Task: estimate the r2SCAN ΔSCF on HSE06 geometries result for an O atom (bonded to 2 Ga at 1.77 to 1.82 Å with an angle of 144°; 1.1 Å into the β-Ga2O3 from the interface) in a stack of β-phase Ga2O3(001) with an amorphous SiO2 overlayer (remark: atoms' shifts narrowly missed their lab check; one small model of the interface).
Answer: O 1s photoemission peak shift on the binding-energy scale, measured from the mean position inside the β-Ga2O3 -0.79 eV